Computed values

Compound; Symmetry; System; Theory; Remark; Result; experiment
Mg4ZnO5; Immm; on the lattice of Mg4CdO5; DFT (LDA); -; harmonic mean of the directional hole effective masses 2.226 mₑ; -
Ge2SSe; R-3m; -; LAK; doubtful: the gap is so narrow that the bands may be inverted; harmonic mean of the directional hole effective masses 0.028 mₑ; -
S₄SnTi; P3m1; -; PBE+D3(BJ); doubtful; harmonic mean of the directional hole effective masses 0.764 mₑ; -
SiC; P-6m2; +3.6% biaxial strain in the (0001) plane, other dimensions held; DFT (LDA); doubtful; harmonic mean of the directional hole effective masses 0.666 mₑ; unstrained SiC (4H, P63mc): hole mass 1 m_e (density-of-states)
Ag₃Cu₃N₂; P-4m2; uniaxial strain ∥ [110]: -1.5%; DFT (LDA); -; harmonic mean of the directional hole effective masses 0.249 mₑ; -
AlCu₂GaO₄; P-3m1; ε_biax = -3% in the (0001) plane, all other strains zero; WC; doubtful; harmonic mean of the directional hole effective masses 1.934 mₑ; -
In₂N₅Sc₃; R-3m; uniaxial strain ∥ [0001]: -1.2%; DFT-PBEsol; -; "harmonic mean of the directional hole effective masses 0.397 mₑ; E(ε) − E(0) 1.840 meV per atom; uniaxial stress (tension positive) -3.964 GPa"; -
Ge₃Hf₃N₈; R3; -; DFT-PBE; doubtful; harmonic mean of the directional hole effective masses 1.711 mₑ; -
body-centered tetragonal zinc oxide; -; +1% biaxial strain parallel to (001); DFT (r2SCAN); -; "harmonic mean of the directional hole effective masses 0.533 mₑ; E(ε) − E(0) 1.050 meV per atom; average in-plane stress (tensile positive) 1.387 GPa"; unstrained ZnO (wurtzite, P63mc): hole mass 0.59 m_e (single value)
Y2ScInN4; P2/m; -2.4% biaxial strain in the (001) plane; DFT (r2SCAN); -; harmonic mean of the directional hole effective masses 0.498 mₑ; -
O₅SSn; Pnma; lattice fixed to that of TiSO₅; DFT-PBE; doubtful; harmonic mean of the directional hole effective masses 1.522 mₑ; -
BAlAsSb; R3m; -; DFT-PBE; -; harmonic mean of the directional hole effective masses 0.205 mₑ; -
C₅Si₄Sn; R3m; shear strain of +6.75% between the [1-100] and [0001] directions; DFT-PBE; -; "harmonic mean of the directional hole effective masses 0.619 mₑ; E(ε) − E(0) 20.74 meV per atom; shear component of the stress tensor 8.522 GPa"; -
spinel tin nitride; -; at a pressure of 9 GPa; DFT (LDA); doubtful; harmonic mean of the directional hole effective masses 0.807 mₑ; -
CaBi2SnO6; R-3; -; DFT-PBE; doubtful; harmonic mean of the directional hole effective masses 4.674 mₑ; -
SiO₂ (silica); Cc; at a pressure of 2 GPa; RPBE; doubtful; harmonic mean of the directional hole effective masses 2.665 mₑ; -
Al₂SSe; R3m; -; r²SCAN+D3(BJ); -; harmonic mean of the directional hole effective masses 0.595 mₑ; -
Al3PAs2; P3m1; on the lattice of Ga3PAs2; mBJ; -; harmonic mean of the directional hole effective masses 0.348 mₑ; -
InN₂Sc; C2/m; -1% biaxial strain parallel to (001); DFT (LDA); doubtful; harmonic mean of the directional hole effective masses 0.550 mₑ; -
Cl₄IK₅; P4/mmm; -; DFT-PBE; doubtful; harmonic mean of the directional hole effective masses 0.858 mₑ; -
Al₃InSe₈Zn₂; C2; -; DFT-PBE; doubtful; harmonic mean of the directional hole effective masses 0.352 mₑ; -
wolframite-type ScNbO4; P2/c; +2% biaxial strain in the (001) plane, other dimensions held; DFT-PBEsol; doubtful; harmonic mean of the directional hole effective masses 2.414 mₑ; -
Mg₃Pb₂S₄Se; Imm2; -; DFT-PBE; -; harmonic mean of the directional hole effective masses 1.389 mₑ; -
AlB₅N₆; Amm2; at a pressure of 3 GPa; DFT (LDA); doubtful; harmonic mean of the directional hole effective masses 1.132 mₑ; -